[r²SCAN] LaNiPO (P4/nmm, tetragonal): Drude plasma frequency calculated with r2SCAN = 4.00 eV, r2SCAN resistivity of a square wire of width 8 nm at 300 K = 51.4 μΩ cm, ρph(77 K) from Ziman's formula with r2SCAN = 12.09 μΩ cm, phonon-limited (1/ρ)(dρ/dT) at T = 300 K from r2SCAN = 0.35 % per K, Drude momentum relaxation time at T = 300 K calculated with r²SCAN = 5.2 fs, electrical resistivity anisotropy ratio (max/min) = 165.91
[r2SCAN+rVV10] Zn2P2Se6 (C2/m, monoclinic): hole effective mass averaged in the layer plane = 0.43 m₀
[r²SCAN] HfTiNi (Ima2, orthorhombic): minimum plasma frequency over all directions = 1.53 eV, maximum plasma frequency over all directions = 2.23 eV, root mean square Fermi velocity = 1.75 10⁵ m/s, resistivity scaling figure of merit ρ0 × λ = 27.0 10⁻¹⁶ Ω m², ρ0λ along the optimal transport axis = 19.0 10⁻¹⁶ Ω m², ρλ along the worst axis = 37.3 10⁻¹⁶ Ω m²
[r2SCAN+rVV10] Ba2NI (R3m, rhombohedral): pressure coefficient of the mean refractive index = 19.10 10⁻³ per GPa, maximum stress-optic coefficient = 73.7 per TPa, maximum acousto-optical figure of merit n⁶p²/(ρv³) for longitudinal sound waves = 37.33 10⁻¹⁵ s³/kg, maximum Brillouin figure of merit n⁷p²/(ρv) = 791.6 10⁻⁹ m² s/kg